First-principles data

[DFT (r2SCAN)] Au3HSe2O8 in P-1: shear modulus = 7 GPa, Young's modulus = 19 GPa
[r²SCAN+U] MnSi₂B₂O₈ in P3̄1c: shear modulus = 74 GPa, Young's modulus = 190 GPa